DFT results

## Ag4 Bi1 Na2 Nb1 Te8 (space group Amm2, #38)
optB86b-vdW results
remark: doubtful: it includes the strain energy of another functional's geometry
energy of mixing from NaAg2NbTe4 and NaAg2BiTe4 in the I-42m structure: 4.110 meV/atom